Simulation summary

Crystal, Space group, Case, Method, Intraband plasma energy ħω_p [eV]
ZrPtGa, "F-43m, No. 216", -, "r²SCAN, from the optical spectrum", 2.62
TlBa2TeO6, "R-3, No. 148", -, "r²SCAN, from the optical spectrum", 2.83
BaGa6, "Cmmm, No. 65", -, "r²SCAN, from the optical spectrum", 6.82
RhTe3, "C2/m, No. 12", "wavelength: 633, thickness: 10", "r²SCAN, from the optical spectrum", 3.25